barium copper sulfur fluoride (P4/nmm) by SCAN → volume 18.9 Å³/atom